Simulation summary

Compound & Symmetry & System & Method & Remark & Result \\
\hline
tetragonal FeAg & P4/mmm, No. 123 & - & LDA & doubtful: it includes the strain energy of another functional's geometry & alloy formation energy referenced to the Fm3̄m phases of silver and iron 496.7 meV per atom \\
FePd & R-3m & (11-20) surface, 4.0 Å film & GGA-PBEsol & - & net magnetic moment μ 1.71 μB/atom \\
monoclinic PtPdGeSi & P2₁/m, No. 11 & (010) surface, 5.4 Å thick film & GGA-PBEsol & - & vacuum work function 4.71 eV \\
monoclinic Mg₂Cd₂ZnHgTe₆ & C2, No. 5 & - & PET-MAD-S 1.6 (machine-learned potential) & - & atomic volume 33.5 Å³/atom \\